DFT results

MnNiSe4 [P2/m]
functional: r2SCAN+rVV10
monolayer total magnetic moment: 2.8 μB per formula unit
vertical distance between the top and bottom atoms of a layer: 2.76 angstrom
center-to-center distance between adjacent layers in the bulk: 5.35 angstrom
minimum interlayer atom–atom distance: 3.38 angstrom

Ba6O2Sn [C2/m]
functional: r2SCAN+rVV10
monolayer total magnetic moment: 0.28 μB per formula unit
vertical distance between the top and bottom atoms of a layer: 6.21 angstrom
center-to-center distance between adjacent layers in the bulk: 8.64 angstrom
minimum interlayer atom–atom distance: 4.08 angstrom

Mn2S6V [C2/m]
functional: r2SCAN+rVV10
monolayer total magnetic moment: 4.64 μB per formula unit
vertical distance between the top and bottom atoms of a layer: 2.82 angstrom
single-layer strain on separation from the parent crystal: 0.0 %
center-to-center distance between adjacent layers in the bulk: 5.87 angstrom
minimum interlayer atom–atom distance: 3.57 angstrom

CuBrCl4 [C2/c]
functional: r2SCAN+rVV10
monolayer total magnetic moment: 2 μB per formula unit
vertical distance between the top and bottom atoms of a layer: 5.18 angstrom
center-to-center distance between adjacent layers in the bulk: 7.90 angstrom
minimum interlayer atom–atom distance: 3.28 angstrom

Te4V [P4/nbm]
functional: r2SCAN+rVV10
monolayer total magnetic moment: 1.31 μB per formula unit
vertical distance between the top and bottom atoms of a layer: 3.31 angstrom
single-layer strain on separation from the parent crystal: -0.2 %
center-to-center distance between adjacent layers in the bulk: 7.19 angstrom
minimum interlayer atom–atom distance: 4.20 angstrom

C2H8CoMoN2O4 [P21/c]
functional: r2SCAN+rVV10
monolayer total magnetic moment: 3 μB per formula unit
vertical distance between the top and bottom atoms of a layer: 9.96 angstrom
center-to-center distance between adjacent layers in the bulk: 9.75 angstrom
minimum interlayer atom–atom distance: 2.26 angstrom

MnAsSe4 [C2/m]
functional: r2SCAN+rVV10
monolayer total magnetic moment: 2.4 μB per formula unit
vertical distance between the top and bottom atoms of a layer: 2.95 angstrom
single-layer strain on separation from the parent crystal: -0.5 %
center-to-center distance between adjacent layers in the bulk: 5.94 angstrom
minimum interlayer atom–atom distance: 3.62 angstrom

S2Ta [Fmm2]
functional: r2SCAN+rVV10
monolayer total magnetic moment: 0.70 μB per formula unit
vertical distance between the top and bottom atoms of a layer: 3.11 angstrom
center-to-center distance between adjacent layers in the bulk: 6.23 angstrom
minimum interlayer atom–atom distance: 3.54 angstrom

Au3F18Sb2 [P21/c]
functional: r2SCAN+rVV10
monolayer total magnetic moment: 0.00 μB per formula unit
vertical distance between the top and bottom atoms of a layer: 8.50 angstrom
center-to-center distance between adjacent layers in the bulk: 7.84 angstrom
minimum interlayer atom–atom distance: 2.76 angstrom

BrClNi [Pmn21]
functional: r2SCAN+U+rVV10
monolayer total magnetic moment: 2 μB per formula unit
vertical distance between the top and bottom atoms of a layer: 2.91 angstrom
single-layer strain on separation from the parent crystal: 0.0 %
center-to-center distance between adjacent layers in the bulk: 5.97 angstrom
minimum interlayer atom–atom distance: 3.77 angstrom

S2V [P63mc]
functional: r2SCAN+rVV10
monolayer total magnetic moment: 1 μB per formula unit
vertical distance between the top and bottom atoms of a layer: 2.96 angstrom
single-layer strain on separation from the parent crystal: 0.0 %
center-to-center distance between adjacent layers in the bulk: 6.05 angstrom
minimum interlayer atom–atom distance: 3.58 angstrom

C32H30Mn2N2O10 [P-1]
functional: r2SCAN+rVV10
monolayer total magnetic moment: 0.00 μB per formula unit
vertical distance between the top and bottom atoms of a layer: 11.75 angstrom
center-to-center distance between adjacent layers in the bulk: 6.49 angstrom
minimum interlayer atom–atom distance: 1.75 angstrom

Mn3GeCl8 [R-3m]
functional: r2SCAN+U+rVV10
monolayer total magnetic moment: 15 μB per formula unit
vertical distance between the top and bottom atoms of a layer: 2.84 angstrom
single-layer strain on separation from the parent crystal: -0.2 %
center-to-center distance between adjacent layers in the bulk: 5.81 angstrom
minimum interlayer atom–atom distance: 3.65 angstrom

Cl2Co [R-3m]
functional: r2SCAN+U+rVV10
monolayer total magnetic moment: 3 μB per formula unit
vertical distance between the top and bottom atoms of a layer: 2.66 angstrom
single-layer strain on separation from the parent crystal: 0.0 %
center-to-center distance between adjacent layers in the bulk: 5.72 angstrom
minimum interlayer atom–atom distance: 3.69 angstrom

Mn3RhTe8 [R-3m]
functional: r2SCAN+rVV10
monolayer total magnetic moment: 8.81 μB per formula unit
vertical distance between the top and bottom atoms of a layer: 3.14 angstrom
single-layer strain on separation from the parent crystal: -1.8 %
center-to-center distance between adjacent layers in the bulk: 6.26 angstrom
minimum interlayer atom–atom distance: 3.89 angstrom

IrLaSr [P3m1]
functional: r2SCAN+rVV10
monolayer total magnetic moment: 0.34 μB per formula unit
vertical distance between the top and bottom atoms of a layer: 3.07 angstrom
single-layer strain on separation from the parent crystal: 0.6 %
center-to-center distance between adjacent layers in the bulk: 6.90 angstrom
minimum interlayer atom–atom distance: 4.47 angstrom